Calculated properties

At the PBEsol level, randomly placed Si vacancies in VSi2 in P6222 (5.8 per 100 lattice sites, or 9% of the Si sites, begun with parallel moments) shows a typical d_NN(V–V) of 3.03 Å, a typical distance d(V–Si) to the closest Si atom of 2.45 Å and a typical d_NN(Si–Si) of 2.45 Å.